First-principles data

DFT (r2SCAN) predicts that Ca3AlO [Pm-3m, No. 221] has a g(E_F) of 0.54 per eV per atom.

DFT (r2SCAN) gives MgPd2Cu2 [C2/m, No. 12] a color coordinate L* of 81, a color coordinate a* of 0.00, a CIELAB yellow-blue coordinate b* of 4 and a CIELAB chroma of 4.

r2SCAN+U gives Na3Ni3AsO8 [P-1, No. 2] a magnetization M of 0.27 μB/atom.

r2SCAN + spin-orbit coupling predicts that Zn3(AsO4)2·4H2O [P-1] has an E_g (r2SCAN+SOC) of 3.82 eV.

r2SCAN+U gives UZr2F12 [C2/m, No. 12] a 2p orbital population per F atom (occupied states) of 5.5 and a centroid of the occupied F 2p PDOS (E_VBM = 0) of -4.37 eV.

DFT (r2SCAN) predicts that Rb3IO5 [Cmcm] has a m_h* along c of 7.6 m0, a hole effective mass along the a axis of 22 m0 and a m_h* along b of 29 m0.

DFT (r2SCAN) gives TiNi6Zn [P4/mmm, No. 123] an interband imaginary permittivity ε″ at 3 eV of 15 and an interband imaginary permittivity ε″ at 5 eV of 7.2.

r2SCAN+rVV10 gives Sb4Te2Se [R-3m, No. 166] a 5p orbital population per Te atom (occupied states) of 4.2, a barycentre of the filled part of the Te 5p band referenced to the Fermi energy of -3.31 eV, a 4p orbital population per Se atom (occupied states) of 4.5 and a barycentre of the filled part of the Se 4p band referenced to the Fermi energy of -3.62 eV.

r2SCAN+rVV10 gives Ag5AuTe4 [C2/m, No. 12] a mean atomic volume of 25.9 Å^3/atom.

DFT (r2SCAN) predicts that BaCa2LaIr [P4/mmm, No. 123] has a calculated E_gap with SO coupling of 0.00 eV.

DFT (r2SCAN) gives the 119Sn Mössbauer spectrum of Pd8SnSb2 [Cm, No. 8] an isomer shift at Sn nuclei (CaSnO3 or SnO2 standard) of 1.61 mm/s, an electric quadrupole splitting at the tin nucleus of -0.35 mm/s, a principal EFG component V_zz at the Sn site of 3.83 ×10²¹ V/m² and a quadrupole asymmetry parameter for tin of 0.86.

DFT (r2SCAN) gives VW2Mo2 [C2/m, No. 12] a V-3d N(E_F) per eV per V atom of 0.57, a W-5d N(E_F) per eV per W atom of 0.30 and a Mo-4d N(E_F) per eV per Mo atom of 0.30.

r2SCAN+U predicts that ZnMn2O4 [Cm, No. 8] has a bulk/shear modulus ratio of 2.91, a P-wave velocity V_P of 6.89 km s⁻¹, a transverse elastic wave velocity v_t of 3.35 km s⁻¹, an average elastic wave velocity v_m of 3.76 km s⁻¹, a Debye temperature θ_D of 507 K and a theoretical minimum κ_L of 1.5 W m⁻¹ K⁻¹.

DFT (r2SCAN) gives Ca5Ag2Al [I4/mcm, No. 140] a ρλ along the worst axis of 28.3 ×10⁻¹⁶ Ω m².

DFT (r2SCAN) predicts that WCr4Ir [F-43m] has a bulk modulus −V(∂P/∂V) of 270 GPa.

DFT (r2SCAN) predicts that TiAgZn [P4/nmm] has a ρλ along the worst axis of 31.7 ×10⁻¹⁶ Ω m².

DFT (r2SCAN) predicts that CaMn6AlGe5 [Cm, No. 8] has a largest sphere-integrated spin magnetisation of 3.48 μB.

DFT (r2SCAN) predicts that SrCa2Pd7B2 [R-3m] has a 4d orbital population per Pd atom (occupied states) of 9.3, a barycentre of the filled part of the Pd 4d band referenced to the Fermi energy of -3.37 eV, a 2p orbital population per B atom (occupied states) of 2.4 and a barycentre of the filled part of the B 2p band referenced to the Fermi energy of -4.49 eV.

DFT (r2SCAN) gives Rh2TiIn [I4/mmm, No. 139] a ρλ along the worst axis of 98.8 ×10⁻¹⁶ Ω m².

DFT (r2SCAN) predicts that SrScSi [P4/nmm, No. 129] has a mean atomic volume of 27.2 Å^3/atom.

r2SCAN+rVV10 predicts that OsOCl4 [I4/m, No. 87] has a calculated bandgap of 0.00 eV.

DFT (r2SCAN) predicts that 51R-SiC has a stiffness coefficient c11 of 524 GPa, a stiffness coefficient c12 of 110 GPa, a stiffness coefficient c13 of 51.6 GPa, a stiffness coefficient c33 of 575 GPa, a stiffness coefficient c44 of 174 GPa and a stiffness coefficient c14 of 3.2 GPa.

r2SCAN shifted to the HSE06 gap predicts that K4SnO4 [P-1, No. 2] has a direct optical absorption onset E_onset at 1 μm⁻¹ of 4.17 eV, a calculated absorption edge offset above E_g of 0.16 eV, a direct optical absorption onset E_onset at 10 μm⁻¹ of 4.64 eV, a coefficient of direct absorption for 589 nm light of 0.00 per μm and an ideal solar conversion efficiency of a 0.5 micron thick PV cell without phonon-assisted absorption of 0.0 %.

DFT (r2SCAN) gives Ti2TaZnC [P4/mmm, No. 123] a DOS at E_F with SOC of 0.68 per eV per atom and a SOC-corrected cohesive energy of 5.60 eV per atom.